CsIrS2 [R3m]; GW (G0W0 from r2SCAN); theoretical bandgap energy: 2.18 eV
GaAl2P2As [Imm2]; DFT (LDA); volume: 20.8 Å^3/atom
BaAlCuAs2 [I-4m2]; r2SCAN+SOC; electronic DOS in a window of about ±0.2 eV centered on the Fermi energy: 0.039 states/eV per atom
ordered Sn0.25Si0.75 [Pmmn], -2.25% biaxial strain parallel to (010); OFR2; E_strain: 13.42 meV atom⁻¹; mean biaxial stress (tension positive): -3.932 GPa
WMo2Cr [P4mm]; DFT-r2SCAN; volume: 14.7 Å^3/atom
PdAl [P213], +2% biaxial strain parallel to (001); MEAM (force field) (remark: without LO-TO splitting); highest phonon wavenumber at q = 0 (without LO–TO splitting): 317 cm⁻¹
NbMo3 [Fm-3m]; DFT-PBEsol; ρ(300 K): 5.7 micro-ohm cm
Cu2ZnHfS4 [I-42m], -0.8% biaxial strain parallel to (001); DFT-r2SCAN; lowest optical-branch frequency at the BZ center (negative for an imaginary mode): 66.10 cm⁻¹; ε∞ (isotropic average): 7.508; direction-averaged n(0): 2.740